Formula; Case; Functional; Remark; Result
amorphous InGaZnO4 (quenching rate = 270 K/ps) with one O atom replaced by N; Fermi level at Ec, reference states 1/2 N2 and 1/2 O2, first shell of the O site before defect formation: Ga 1.88 Å, In 2.08 Å, Zn 2.28 Å, In 2.36 Å; DFT (r2SCAN); "a learned potential made the glass; not checked against measurements, and a related check on crystals missed; a single hole may be bound too weakly; one site in one model"; ΔEf (charge 0) 4.62 eV
single interstitial Sb atom in a-Si2N2O; charge state -1, averaged over the lowest-energy site in each cell; DFT (r2SCAN); "a learned potential made the glass; the guest binds to a flaw of the glass in some cells"; "QB(Sb) 0.12 e; spin moment of the whole cell (N↑ − N↓) 0 μ_B"
protolytic elimination of HCl from ZrCl4 + HI to form ZrCl3I in the gas phase; -; ωB97X-D3(BJ); -; "Zr-I distance (new bond, first product) 2.65 angstrom; Mayer's bond order for the new zirconium-iodine bond in the first-listed product 1.19; charge on Zr in the first product from Hirshfeld population analysis 0.56 e; r_H–Cl (new bond in product 2) 1.28 angstrom; second-product Mayer bond order for the newly created H–Cl bond 0.99"
clean Ru(0001); "band of the rock of CH3 bonded to three Ru (the lower in wavenumber of 2 such; one mode per cell) at the reacting site before the step Me* + H* → CH4 (earlier: CH4 dissociates at a bond to H), 1.0 nm² supercell"; rev-vdW-DF2; not checked against measurements; IR intensity per cell with the field normal to the surface 0.1 km/mol
the aqueous equilibrium [WO2F3(H2O)]⁻ ⇌ [WO2F3(OH)]²⁻ + H⁺; -; ωB97M-V/C-PCM//B3LYP-D4 with no outer waters and a literature proton hydration energy; the same calculation in ωB97M-V/SMD missed its lab check; −log₁₀ Ka (T = 25 °C) 7.8
two-atom system of uncharged Ti and Os in free space; lowest-energy electronic solution found, head-on encounter, energy as ECM; scalar-relativistic CCSD(T); "not checked against measurements; lacks spin-orbit coupling, which matters here"; "distance of closest approach at 1 eV 1.523 angstrom; distance of closest approach at 3 eV 1.484 angstrom; distance of closest approach at 10 eV 1.391 angstrom; distance of closest approach at 30 eV 1.250 angstrom; distance of closest approach at 100 eV 1.044 angstrom"
a free-standing (001) film of 2 cation layers cut from tetragonal (P42/nmc) Hf0.5Zr0.5O2; indexed on a 3.6 × 3.6 × 5.2 Å cell, Hf and Zr in alternate planes, with 2 H2O taken up on each face per 26 Å² cell; HSE06 on r2SCAN+rVV10 geometries; "not checked against measurements; the film left that phase as it relaxed, and what it became depends on the search"; "slab energy in excess of the bulk crystal and free H2O at 0 K, divided by the total area of both surfaces -0.075 J/m^2; excess energy over the bulk monoclinic (P21/c) polymorph and free H2O molecules at 0 K 64.4 meV per cation"
hydroxylated monoclinic HfO2(-111), with 2.3 terminal OH, 2.3 bridging OH and 2.3 H2O per nm²; "C atom (in C2H3O2; bonded to 2 O and C) of reacted acetic acid (split into C2H3O2 (on Hf) and H (on O)), coverage 0.76 per nm²"; r2SCAN on r2SCAN+rVV10 geometries; other products may be lower; ground-state partial charge on C from Bader analysis 1.65 e
amorphous Ga-Zn oxide (Ga:Zn = 1:5); "Zn atom (with a share of the trapped electrons; neighbours O at 1.95, 2.09 and 2.10 Å; nearest metal Zn at 2.46 Å; 3.05 Å from the defect) at interstitial H (charge -1; as a hydroxyl; nearest metals Zn at 2.5 Å, Zn at 2.6 Å, Zn at 2.7 Å, Zn at 3.0 Å and Zn at 3.0 Å)"; r2SCAN ΔSCF; "not checked against measurements; a learned potential made the glass; it may ionize in a larger cell; metals trap two of the electrons, and in HSE06 such forms are almost never as stable as charge +1; without the cell's charged background, about 0.2 eV higher per unit of positive charge"; Zn 2p chemical shift in binding energy, referenced to the average of all Zn sites in the defect-free film -0.86 eV
H-terminated Si(110) except at the reaction site; reaction SiH3CH3(g) → SiH2CH3* + H* (dissociative adsorption) at two bonded surface atoms (bare Si and bare Si), surface cell area 1.25 nm²; HSE06-D3(BJ)//r2SCAN+rVV10; not checked against measurements; "E_ads before reaction (negative = bound) -0.61 eV; energy of the product relative to the separated reactants -2.50 eV"
amorphous SiO2 with 4.1 OH per nm²; "reaction O-H* + Mo(C6H6)2 → O-Mo(C6H6)(C6H6·H)* at a full inhibitor layer of acetic acid (bound by AcOH + OH* → C2H3O2* + H2O; 3.4 per nm²), 1.45 nm² cell, gas at 10 Pa"; transition-state theory on HSE06-D3(BJ)//r2SCAN+rVV10; "not checked against measurements; one patch of a glass that a learned potential made; the slab has a lower form; with estimated vibrations"; log10 of the first-order rate constant for reaction of the adsorbed species, in s⁻¹, at 250 °C -15.4
gas-phase reaction AlCl3(C2H4) → AlCl3 + C2H4; -; ωB97M(2)//PBE0-D3(BJ); this method missed its lab check; BDE at 298 K 53.1 kJ/mol